{"formula": "In3AlP2N2", "sg": "Amm2", "xc": "DFT-PBE", "D_calc [g cm⁻³]": 4.976, "avg. NN distance rNN [Å]": 2.211, "lattice constant a [Å]": 3.727, "lattice parameter b [Å]": 7.717, "c [Å]": 10.71, "mean distance between the nitrogen site and the 4 closest atoms [Å]": 2.200}
{"formula": "monoclinic ordered Hf0.5Zr0.5NbO4", "sg": "Pm", "xc": "r2SCAN+rVV10", "remark": "doubtful: it includes the strain energy of another functional's geometry", "E_f [eV atom⁻¹]": -3.21}